Q: What does PBEsol give for Cd<sub>4</sub>MgZnS<sub>6</sub> (No. 1)?
A: The formation energy is -0.78 eV/atom.

Task: estimate the HSE06 result for Ta<sub>3</sub>Si<sub>2</sub> (No. 127) (remark: doubtful: it includes the strain energy of another functional's geometry).
Answer: formation energy -0.67 eV/atom

Q: What does PBEsol give for CaCdPb (P-62m)?
A: The formation energy is -0.44 eV/atom.

Task: estimate the PBEsol result for Sn<sub>2</sub>BiSbTe<sub>5</sub> (No. 8).
Answer: formation energy -0.17 eV/atom